The reaction O-H* + NbF5 → O-NbF4* + HF (first ligand exchange) on α-cristobalite SiO2(101) with 4.9 single silanols per nm² (1.63 nm² cell) was studied in rev-vdW-DF2//r²SCAN+rVV10 (remark: r2SCAN+rVV10 missed its lab check on barriers; the path ends above the lowest product, and the step's own rise may be far lower), where its overall kinetic barrier (largest E_later − E_earlier over all pairs of states, counting desorption) equals 1.08 eV.
Within BEEF-vdW on rescaled rev-vdW-DF2 geometries, near-surface N migration away from the bulk at stepped Rh(211) (1.4 N nm⁻², initial state: lowest-energy site 2.15–4.3 Å deep, final state: lowest-energy site ≤ 2.15 Å deep) (remark: the same calculation in rev-vdW-DF2 missed its lab check) is found to have an overall electronic energy barrier (w/o ZPVE) of 1.06 eV.